DFT results

crystal; space group; case; method; density of states N(E) averaged over approximately EF ± 0.4 eV [states/eV per atom]
Rh3Ni2CuAl6; C2/m; Rh-site Ag (site 1 of 2), 1-in-9 replacement; DFT-PBEsol; 0.430